Simulation summary

Calculations on HfVNi6 in P-6m2 with PBE yield a density of states within about 0.2 eV of the Fermi level of 0.696 states/eV per atom, a spin polarisation near the Fermi level of 36.89 % and a largest spin moment on one atom of 0.562 μB.